First-principles data

HSE run on MgHgZnTe3 in P3m1, (11-20) surface, 9.0 Å film finished: calculated energy band gap = 2.19 eV
r²SCAN run on orthorhombic calcium dichloride in No. 58, (010) face, 16.2 Å slab finished: VBM depth below vacuum = 8.15 eV
PBE0@PBE run on ordered Cd0.5Zn0.5Se in No. 8, (010) face, 6.2 Å slab finished: conduction band minimum below the vacuum level = 3.28 eV
PET-MAD-S 1.6 (machine-learned potential) run on Cs3KAg2SbBi in Pm finished: GH = 6.95 GPa, isotropic Young's modulus in the Voigt–Reuss–Hill (VRH) scheme = 18.13 GPa, ω_max(Γ) of the simulation cell = 178.5 cm^-1, excess enthalpy over a mechanical mixture of Amm2 K4Ag2SbBi and Amm2 Cs4Ag2SbBi = 10.27 meV/atom
GGA-PBE run on Nb3NiZn in No. 107, (110) face, 9.3 Å slab finished: average nearest-neighbor distance ⟨dNN⟩ = 2.626 Å, film thickness t from the outermost nuclear positions = 7.346 Å, shortest nearest-neighbor distance = 2.514 Å
SCAN run on periclase (magnesium monoxide), (001) face, 17.0 Å slab finished: conduction band minimum below the vacuum level = 1.29 eV [observed: MgO (Fm-3m): electron affinity 1 eV]
DFT-LDA run on B12GeC2 in No. 8 (remark: doubtful) finished: average electron effective mass = 0.45 mₑ
MACE-MPA-0 (machine-learned potential) run on GaB3Sb4 in No. 215 finished: empirically predicted hardness HV = 5.708 GPa, longitudinal sound speed in the polycrystalline material = 4.861 km s⁻¹, transverse acoustic velocity vT in polycrystalline form = 2.536 km s⁻¹, Debye temperature from elastic constants = 307.1 K